Rb2HgSiSe4 (space group I-42m)
functional: HSE06+BSE
EB of the lowest-lying direct exciton: 0.562 eV
optical gap (lowest bright exciton): 2.287 eV

NaBGeO4 (space group No. 82)
functional: HSE06+BSE
EB of the lowest-lying direct exciton: 1.306 eV
optical gap (lowest bright exciton): 5.783 eV
refractive index at 589 nm including excitonic effects: 1.678

strontium hexafluorotitanate (space group No. 225), fixed SrGeF6 cell
functional: HSE06+BSE
EB of the lowest-lying direct exciton: 3.915 eV
optical gap (lowest bright exciton): 4.590 eV
refractive index at 589 nm including excitonic effects: 1.538

HgMoO4 (space group C2/c), +2.4% uniaxial strain along [100], other dimensions held
functional: HSE06+BSE
EB of the lowest-lying direct exciton: 0.616 eV
refractive index at 589 nm including excitonic effects: 2.410

h-BN (space group P63/mmc), +3% shear strain between [1-100] and [0001]
functional: HSE06+BSE
EB of the lowest-lying direct exciton: 0.759 eV
optical gap (lowest bright exciton): 5.206 eV
refractive index at 589 nm including excitonic effects: 2.184
measured: unstrained BN (hBN, P63/mmc): exciton binding energy = 149 meV (single crystal, optical absorption and cathodoluminescence); unstrained BN (hexagonal, P63/mmc): refractive index = 1.8

SnSe2O6 (space group No. 14)
functional: HSE06+BSE
EB of the lowest-lying direct exciton: 0.864 eV
optical gap (lowest bright exciton): 4.489 eV
refractive index at 589 nm including excitonic effects: 1.948

RbAgH2Cl4 (space group I222)
functional: HSE06+BSE
EB of the lowest-lying direct exciton: 1.367 eV
optical gap (lowest bright exciton): 4.114 eV
refractive index at 589 nm including excitonic effects: 1.842

ScInPbI6 (space group P312)
functional: HSE06+BSE
EB of the lowest-lying direct exciton: 0.469 eV
optical gap (lowest bright exciton): 2.587 eV